Simulation summary

Compound	Symmetry	Theory	Result
TiNF	P4/mmm, #123	r²SCAN+rVV10	V/N 10.7 Å³/atom
MgCrO$_4$	P3$_1$21, #152	r²SCAN	shear modulus μ 6 GPa; E-modulus 15 GPa
Sc3CuZn2N	Fd-3m	r²SCAN	magnetization M 0.03 μ_B/atom
Zn$_6$PtO$_8$	Pnnm, #58	HSE	theoretical smallest direct gap 2.57 eV; theoretical E$_{gap}$ with SO coupling 2.43 eV; ρ$_{calc}$ 6.84 g/cm³; decomposition energy (negative if stable) 16 meV per atom